First-principles data

| formula | symmetry | functional | result |
|---|---|---|---|
| SrCrO3 | P4/mbm | r2SCAN+U shifted to the HSE06 gap | α_dir(589 nm) 0.00 per μm; ideal solar cell efficiency for a 0.5 μm thick absorber with direct absorption only 14.9 % |
| K₃Au₅In | Imma | DFT (r2SCAN) | interband ε_2 at 3 eV 7.1; interband ε_2 at 5 eV 3.3 |
| Mg₅In₂Sn₂ | C2/m | DFT (r2SCAN) | 44 component of the elastic stiffness tensor in Voigt notation 17.6 GPa; 55 component of the elastic stiffness tensor in Voigt notation 25.5 GPa; 66 component of the elastic stiffness tensor in Voigt notation 21.7 GPa; 15 component of the elastic stiffness tensor in Voigt notation -6.8 GPa; 25 component of the elastic stiffness tensor in Voigt notation 3.8 GPa; 35 component of the elastic stiffness tensor in Voigt notation 4.2 GPa |
| PdCu3 | I4/mmm | DFT (r2SCAN) | maximum ρλ over the transport axes 9.35 ×10⁻¹⁶ Ω m² |
| Pd₁₂Sn₃Sb | P4/mmm | DFT (r2SCAN) | 11 component of the elastic stiffness tensor in Voigt notation 230 GPa; 12 component of the elastic stiffness tensor in Voigt notation 131 GPa; 13 component of the elastic stiffness tensor in Voigt notation 135 GPa; 33 component of the elastic stiffness tensor in Voigt notation 228 GPa; 44 component of the elastic stiffness tensor in Voigt notation 69.7 GPa; 66 component of the elastic stiffness tensor in Voigt notation 67.6 GPa |
| WMoCr | I4mm | DFT (r2SCAN) | 450 nm reflectance 60 %; 550 nm reflectance 60 %; 633 nm reflectance 58 %; 650 nm reflectance 57 % |
| stannite-type Cu₂MnGeTe₄ | - | r2SCAN+rVV10 | 11 component of the elastic stiffness tensor in Voigt notation 72.0 GPa; 12 component of the elastic stiffness tensor in Voigt notation 46.3 GPa; 13 component of the elastic stiffness tensor in Voigt notation 44.4 GPa; 33 component of the elastic stiffness tensor in Voigt notation 71.5 GPa; 44 component of the elastic stiffness tensor in Voigt notation 28.4 GPa; 66 component of the elastic stiffness tensor in Voigt notation 30.4 GPa |
| CuInZrTe2Se | Cmcm | r2SCAN+rVV10 | interband ε_2 at 3 eV 15; interband ε_2 at 5 eV 8.4 |
| CaTaSbO6 | P-31c | DFT (r2SCAN) | incompressibility 109 GPa |
| Li₆MgPb₂ | P-3m1 | hybrid DFT (HSE06) | calculated bandgap energy 0.0 eV |
| Au₂SiS₃ | Pnnm | r2SCAN+rVV10 | average QTAIM atomic volume of Au 24.8 Å^3; average QTAIM atomic volume of Si 5.9 Å^3; average QTAIM atomic volume of S 26.5 Å^3 |
| HfAgB | Cmcm | DFT (r2SCAN) | 44 component of the elastic stiffness tensor in Voigt notation 106 GPa; 55 component of the elastic stiffness tensor in Voigt notation 167 GPa; 66 component of the elastic stiffness tensor in Voigt notation 129 GPa |
| BaMgMnF7 | P21/c | r2SCAN+U shifted to the HSE06 gap | n(0) 1.52; electronic contribution to the dielectric constant 2.32; index of refraction n for 589 nm light 1.54; zero-frequency electronic birefringence Δn(0) 0.059; birefringence at 589 nm 0.063; Abbe coefficient 61 |
| MgNi₃Si₆ | R-3m | DFT (r2SCAN) | 11 component of the elastic stiffness tensor in Voigt notation 257 GPa; 12 component of the elastic stiffness tensor in Voigt notation 105 GPa; 13 component of the elastic stiffness tensor in Voigt notation 65.3 GPa; 33 component of the elastic stiffness tensor in Voigt notation 212 GPa; 44 component of the elastic stiffness tensor in Voigt notation 61.2 GPa; 14 component of the elastic stiffness tensor in Voigt notation -14.6 GPa |
| Sr₃LaP₃ | P2₁3 | r2SCAN+rVV10 | m_e* (DOS) 1.8 m₀; CB effective density of states at 300 K 6.3e+19 cm⁻³; ΔE to next CB 0.00 eV; effective hole mass 0.53 m₀; effective hole mass for density of states calculations 1.0 m₀; effective density of states for holes at T = 300 K 2.5e+19 cm⁻³ |
| Sc2ZrInB | P4/mmm | DFT (r2SCAN) | plasma energy ħω_p 1.62 eV; RMS Fermi velocity 2.91 ×10⁵ m/s; product of resistivity and mean free path 56.4 ×10⁻¹⁶ Ω m²; minimum plasma frequency 1.28 eV; maximum plasma frequency 2.15 eV; figure of merit ρλ along the optimal transport axis 33.6 ×10⁻¹⁶ Ω m² |